Computed values

| Crystal | Symmetry | System | Method | Remark | Result | lab value |
|---|---|---|---|---|---|---|
| Na2Ba2UO2S4 | P-1 | uniaxial strain ∥ [001]: +3.6% | HSE06 | - | theoretical band gap 2.67 eV | - |
| CdSnP2 chalcopyrite | - | ε_biax = -1% in the (100) plane | HSE06 | - | lattice constant c 11.47 Å; density 4.821 g/cm³; mean distance to the nearest neighbour 2.525 Å; shortest distance from P to its first shell of neighbours 2.507 Å; longest distance from P to its first shell of neighbours 2.575 Å; strain normal to the (100) plane 1.079 % | unstrained CdSnP2 (chalcopyrite, I-42d): a = 5.9, c = 11.518 Å (298 K), density = 4.853 g/cm³ (X-ray) |
| Os4Au5 | I4/mmm | - | r2SCAN | - | bulk modulus 223 GPa | - |
| BaRu3Ni2 | P6/mmm | - | HSE06 | - | density of states within about 0.2 eV of the Fermi level 0.745 states/eV per atom | - |
| Nb3Mn5Co3Zn | P3m1 | - | HSE12s | - | density of states within about 0.4 eV of the Fermi level 0.498 states/eV per atom; spin polarisation near the Fermi level 0.32 %; largest spin moment on one atom 3.764 μB | - |
| V3W2Al | P4/mmm | - | PBEsol | - | bulk modulus 211 GPa | - |
| Co5In2Ni | R3m | ε_biax = -1% in the (10-10) plane | PBEsol+DMFT | - | largest lasting moment of a d shell in the paramagnet 1.192 μB; largest instantaneous moment of a d shell 1.738 μB; mass enhancement of the quasiparticles 2.698 | - |
| CrHgTe4 | P2/m | - | HSE06 | - | density of states within about 0.4 eV of the Fermi level 0.321 states/eV per atom; largest spin moment on one atom 3.187 μB | - |
| Na2InAlSe4 | I-4 | - | PBEsol | - | elastic constant C13 25.09 GPa; elastic constant C33 21.65 GPa; elastic constant C44 14.36 GPa; Poisson's ratio (Hill average) 0.365; longitudinal speed of sound in a polycrystal 3.117 km/s; transverse speed of sound in a polycrystal 1.436 km/s | - |
| Pb4H6Cl10Si4 | P-1 | uniaxial strain ∥ [100]: -3.6% | rVV10 | - | hole mass (harmonic mean over directions) 3.876 m_e; energy relative to the unstrained cell 1.768 meV/atom; uniaxial stress, positive in tension -0.371 GPa | - |
| PbSn4Se5 | C2/m | - | SevenNet-l3i5 (machine-learned potential) | without LO-TO splitting | top optical phonon 137 cm-1 | - |
| Mg2LuSbO6 | R3 | - | BEEF-vdW | - | volume 11.9 Å³/atom | - |
| Mn6CoNi3 | P4mm | - | MEAM (force field) | - | volume 11.8 Å³/atom | - |
| MnFeCo2Pd4 | Pmm2 | - | PBEsol | - | volume 13.1 Å³/atom | - |
| Ga6P4SbAs | C222 | - | PBEsol | - | longitudinal speed of sound in a polycrystal 5.393 km/s; transverse speed of sound in a polycrystal 3.135 km/s; elastic Debye temperature 370.8 K | - |
| Nb10W | C2/m | - | vdW-DF3-opt2 | - | density of states within about 0.4 eV of the Fermi level 1.325 states/eV per atom | - |